Computed values

SevenNet-0 (machine-learned potential) predicts that TmHg (space group Pm-3m) has a formation energy per atom of -0.5 eV atom⁻¹.

PBEsol predicts that SnO2 (space group P6322) has a formation energy per atom of -1.3 eV atom⁻¹. Experimentally, SnO2 (tetragonal, P42/mnm) has a formation enthalpy of -580.7 kJ/mol (298 K).

PET-OMat-S (machine-learned potential) predicts that Au2Cu2AlIn3Te8 (space group C2) has a formation energy per atom of -0.3 eV atom⁻¹.

r²SCAN gives Rb2CuAuI2Br4 (space group Fmmm) a formation energy per atom of -1.1 eV atom⁻¹.